HSE06 on r²SCAN geometries predicts that an O atom (bonded to 3 In and 1 Ga at 2.02 to 2.29 Å) in amorphous-phase InGaZnO4 (quenched, defect-free, sample ID 4) (remark: such values missed their lab check; a learned potential made the glass) has a ¹⁷O C_Q of -1.52 MHz. r²SCAN+rVV10//rev-vdW-DF2 predicts that the surface reaction CH3C(CH2)OH_ads → CH3C(CH)OH_ads + H_ads on NiSi(111), Ni/Si termination (remark: the same calculation in rev-vdW-DF2 missed its lab check) has an activation energy from the adsorbed reactant of 1.63 eV and an apparent activation energy relative to the gas-phase reactant of -0.46 eV.